Computed values

compound; symmetry; theory; ΔH_f [eV/atom]
GaInTe₂; R3m; HSE06+D3; -0.36